Simulation summary

Compound, Space group, Case, Method, Result, lab value
CuCr2O4, I41/amd, -, DFT-r2SCAN, decomposition energy (negative if stable) 6 meV/atom, -
Co₄HfSn, F4̄3m, -, DFT-r2SCAN, total magnetic moment per atom 1.00 μB per atom, -
CsNa2BP2, I4/mmm, "gap: HSE06, wavelength: 589, thickness: 500", DFT-r2SCAN, theoretical EP at the smallest direct gap 0.00 eV, -
GeMn₂Zn, I4/mmm, -, DFT-r2SCAN, total magnetic moment per atom 0.00 μB per atom, -
GaI3, P63/mmc, -, HSE06+D3, formation energy -0.33 eV per atom, GaI3 (phase not stated): formation enthalpy -238.9 kJ/mol (298 K)
CsCuSe₃Zn₂, P222₁, -, DFT-HSE06, total magnetic moment per atom 0.00 μB per atom, -
EuO₄S, I4̄2m, -, DFT-HSE06, bandgap calculated with the HSE06 hybrid functional 3.72 eV, -
Co₂Hf₃Ni₂Si₄, Imm2, -, DFT-r2SCAN, V/N 13.7 Å³/atom, -
B₃O₈PSr, P2₁2₁2₁, -, DFT-r2SCAN, formation energy -2.74 eV per atom, -
BLu₃MoO₉, P6₃, -, DFT-r2SCAN, V/N 11.5 Å³/atom, -
Li2VCl4, Imma, -, DFT-r2SCAN, V/N 19.9 Å³/atom, -
Fe₂O₆Re, P4₂/mnm, -, r2SCAN+rVV10, crystal density 6.98 g cm⁻³; decomposition energy (negative if stable) 47 meV/atom; E_coh per atom 5.59 eV per atom, -
LiTaCo2H6, Fm-3m, -, DFT-r2SCAN, total magnetic moment per atom 0.03 μB per atom, -
cubic perovskite HfO₃Sr, -, start: r²SCAN, GW (G₀W₀@r2SCAN), theoretical band gap 6.05 eV, band gap 6.1 eV (cubic perovskite)
CrF₆NiRb, Imma, -, r2SCAN+U, crystal density 3.86 g cm⁻³; decomposition energy (negative if stable) -14 meV/atom, -
CuFSSr, P4/nmm, -, r2SCAN+rVV10, crystal density 5.09 g cm⁻³; decomposition energy (negative if stable) -26 meV/atom; E_coh per atom 4.85 eV per atom, -
Cu2GaAlS4, I-4, -, r2SCANh, theoretical band gap 2.50 eV, -
C₇Fe₄Si₂Ta₇, I4/mmm, -, DFT-r2SCAN, V/N 11.4 Å³/atom, -
BH₄Li, I4̄2m, -, DFT-HSE06, theoretical minimum direct band gap 8.44 eV, -
TaTcTi, P3m1, -, DFT-r2SCAN, V/N 16.1 Å³/atom, -
PSSn₂, P4/mmm, -, DFT-r2SCAN, total magnetic moment per atom 0.00 μB per atom, -
Be₂GaTi, Fm3̄m, -, DFT-r2SCAN, V/N 11.8 Å³/atom, -
Co₂In₃Ti₃, P6̄2m, -, DFT-r2SCAN, crystal density 7.55 g cm⁻³; decomposition energy (negative if stable) 44 meV/atom; E_coh per atom 4.12 eV per atom; density of states at the Fermi energy 0.50 per eV per atom, -
As₃GeMn₄, Pmm2, -, DFT-r2SCAN, formation energy -0.37 eV per atom, -